DFT results

gas-phase abstraction Pt(CH3)2(cod) + F → Pt(cyclo[CH2CH2CHCHCH2CHCHCH])(CH3)2 + HF, cod: 1,5-cyclooctadiene
functional: r²SCAN-D4//ωB97X-D3(BJ)
remark: the same calculation in ωB97M-V missed its lab check on transition metals' reaction enthalpies
H(products) − H(reactants) at 298 K: -204.6 kJ mol⁻¹

hydroxylated monoclinic ZrO2(001), with 7.5 bridging OH per nm², after replacing 1.9 OH per nm² by Br, reaction OH(surface) + HBr(g) → Br(surface) + H2O(g), 1.07 nm² cell
functional: rev-vdW-DF2//r²SCAN+rVV10
remark: not checked against measurements
ΔEr averaged over coverage from 0 to this value: -0.03 eV
mean energy of reaction for raising the coverage from 0.9 per nm² to this value: -0.11 eV

(111)-oriented bixbyite Y2O3 with a bare surface, surface O atom (bonded to H and 3 Y; 0.2 Å above the adsorbate-free surface's top heavy atom) beside reacted EtSH (split into C2H5S (on Y) and H (on O)), surface coverage 0.52 nm⁻²
functional: PBEsol ΔSCF on r²SCAN+rVV10 geometries
remark: its lab check passed, but had no case like this; other products may be lower
O 1s binding energy (referenced to the vacuum level of the adsorbate-free surface, calibrated to one measured line): 536.46 eV
binding energy offset of the oxygen 1s photoemission peak from the substrate's own peak: 2.42 eV

a-SiO2 (4.1 Si-CH3/nm²), C atom (in a molecule with no bond to the surface; bonded to 3 H and N; one of 8 alike) of intact adsorbed Zr(NMe2)4, surface coverage 0.69 nm⁻²
functional: r²SCAN ΔSCF on r²SCAN+rVV10 geometries
remark: not checked against measurements; one small patch, and a learned potential made the glass
C 1s chemical shift relative to C bonded to 3 H and N in gaseous tetrakis(dimethylamido)zirconium, averaged over 8 such atoms: -0.72 eV
initial-state part of the C 1s shift (relative to C bonded to 3 H and N in gaseous Zr(NMe2)4, a mean over 8 such atoms): -0.20 eV
core-hole screening (final-state) term of the C 1s binding energy shift w.r.t. C with 3 H and one N neighbors in gas-phase TDMAZ, a mean over 8 such atoms: -0.52 eV

amorphous In-Ga-Zn oxide (In:Ga:Zn = 1:4:1), O atom (bonded to 1 In and 2 Ga; 3.20 Å from the defect) at an O vacancy holding two H (charge 0; as two H on metals; the missing O was bonded to 3 Ga; nearest metals Ga at 2.1 Å, Ga at 2.3 Å, Ga at 2.9 Å, Zn at 3.0 Å and Ga at 3.2 Å)
functional: LAK on r²SCAN geometries
remark: such values missed their lab check; a learned potential made the glass; includes a lasting rearrangement of the glass
¹⁷O quadrupole coupling constant (C_Q): 5.57 MHz

loss of one F atom from adsorbed PF3 to the surface, forming PF2* and F*, on Si-terminated Mo5Si3(110)
functional: harmonic transition-state theory on rev-vdW-DF2
remark: this method missed its lab check on barriers
log10 kf(200 °C) in s⁻¹: 3.8
log10 kf(300 °C) in s⁻¹: 5.3
log10 kf(400 °C) in s⁻¹: 6.4
log10(k_rev/s⁻¹) at 300 °C, per site at unit coverages: -4.0
log10 of the fraction of gas-phase collisions with the surface that lead to reaction at 300 °C: -1.2

ZnTe (F-43m) with Cu on 6.25% of the Zn sites (1.1×10²¹ cm⁻³), periodic array of neutral dopants, at the undoped r2SCAN+rVV10 lattice, no spin-orbit coupling
functional: TASK on r²SCAN geometries
remark: not checked against measurements
impurity scattering potential for holes (rms matrix element times cell volume) at q = 0.73 Å⁻¹ and 0.23 eV from the valence band edge: 150 eV Å³

gas-phase reaction Ru(acac)2(CO) + C6H5OH → RuH(OC6H5)(acac)2(CO), second reactant: a molecular model of a phenolic hydroxyl; surface modeled: an oxidised carbon mask, or a resist; acac: acetylacetonate
functional: transition-state theory with Eckart tunneling on PBE0-D3(BJ)//ωB97X-D3(BJ)
remark: not checked against measurements; in ωB97M-V at 300 °C it's limited by the product's own Gibbs energy, so only an upper bound; a species has a lower, rearranged form; needs a change of spin, so may be far slower; a path in another spin may be far faster; the path may end in a higher isomer of the product; a species is a high-lying triplet, not what would really form
common logarithm of the limiting high-pressure second-order rate constant in cm³/(molecule·s) at 100 °C via the singlet pathway: -40.5
common logarithm of the limiting high-pressure second-order rate constant in cm³/(molecule·s) at 200 °C via the singlet pathway: -34.9
common logarithm of the limiting high-pressure second-order rate constant in cm³/(molecule·s) at 300 °C via the singlet pathway: -31.2
common logarithm of the limiting high-pressure second-order rate constant in cm³/(molecule·s) at 400 °C via the singlet pathway: -28.6

hydroxylated α-Al2O3(0001) with 15.3 bridging OH per nm², reaction O-H* + SiH2(NMe2)2 → O-SiH2(NMe2)* + HNMe2 (first ligand exchange), 1.37 nm² surface cell
functional: rev-vdW-DF2//r²SCAN+rVV10
remark: not checked against measurements
E_ads before reaction (negative = bound): -0.63 eV
reaction energy from separated reactants to separated products: -0.52 eV
E(separated products) − E(separated reactants) at the best site found: -0.91 eV
reaction energy from isolated reactants to adsorbed products (before desorption): -1.17 eV
ΔE for desorption of the volatile product: 0.65 eV

4H-SiC (P6_3mc), Sc dopant on a Si site next to a Si vacancy, on two quasi-cubic Si lattice sites, total spin moment 1 μB in the 0 charge state and 2 μB in the -1 charge state
functional: r2SCAN
remark: the same atoms are lower as another defect; the spin is unsure; may be a broken-symmetry spin state
configuration-coordinate difference ΔQ between the q = 0 and q = -1 equilibrium geometries: 0.97 amu^½ Å
largest shift in atomic position between the relaxed 0 and -1 charge states: 0.18 Å

uncoated AlN(10-10) substrate, ordered monolayer of the alcohol C4H10O (R-OH → RO* + H*, R = butyl, H* on a surface anion), 4.32 × 10¹⁴ molecules/cm², 2 per cell
functional: rev-vdW-DF2
remark: this kind of calculation missed its lab check
film thickness from the topmost atom of the uncoated substrate to the topmost atom of the monolayer, ignoring hydrogen: 5.2 Å

reaction MoH2Cp2* → MoH2(cyclo[CCHCHCHCH])(Cp)* + H* on Mo(321) precovered with 1.8 (Cp) per nm², 1.67 nm² surface supercell
functional: harmonic transition-state theory on optB88-vdW//rev-vdW-DF2
remark: the same calculation in rev-vdW-DF2 missed its lab check on clean surfaces' barriers; any barrier to entering the layer is left out; may be too fast, as any rise to the separated fragments isn't counted
log10(reaction probability per collision from the gas) at 300 °C, site blocking by the layer ignored: 0.0